Calculated properties

crystal	space group	theory	N(E) within ~0.2 eV of EF [states/eV per atom]
aluminium diboride (AlB₂)	#191	optB88-vdW	0.123